Zn3BeO4 [I-42m] by DFT (r2SCAN) -> calculated density 5.40 g/cm3, decomposition energy (negative if stable) 39 meV/atom, cohesive energy per atom 4.35 eV/atom
(21-31) Ge4Te3Se surface [R3m] by r2SCAN+rVV10 -> surface energy σ 0.44 J m-2
BiSc3S6 [P21/m], (30-1) surface by DFT (r2SCAN) -> ΔE_ads of undissociated H2 at the r²SCAN level -0.14 eV
Li2Pt3B [P4332], (310) surface by DFT (r2SCAN) (remark: perhaps lowered by a distortion) -> surface energy σ 1.42 J m-2